DFT results

SiO$_2$ in C2, under biaxial strain of -1.5% in the (001) plane | non-SCC DFTB (tight binding) | total energy per atom referenced to zero strain 2.657 meV/atom | average in-plane normal stress (+ tensile, − compressive) -1.756 GPa
PdNi2ZnSb4 in P2/m, -3% biaxial strain in the (100) plane | MACE-MPA-0 (machine-learned potential) | total energy per atom referenced to zero strain 17.46 meV/atom | average in-plane normal stress (+ tensile, − compressive) -4.696 GPa
Zr$_2$LaCsO$_6$ in Amm2, under uniaxial strain of -3% in the [010] direction | SevenNet-l3i5 (machine-learned potential) | total energy per atom referenced to zero strain 8.529 meV/atom | uniaxial stress (tension positive) -5.968 GPa
SnSi$_4$ in Cm, under biaxial strain of +1.2% in the (001) plane | PBEsol | total energy per atom referenced to zero strain 3.331 meV/atom | average in-plane normal stress (+ tensile, − compressive) 1.964 GPa